Simulation summary

r2SCAN+D3(BJ) gives WMo3S6Te2 (Imm2) (remark: doubtful: two programs disagree under rev-vdW-DF2) a hole conductivity effective mass (directional harmonic mean) of 2.916 m_e.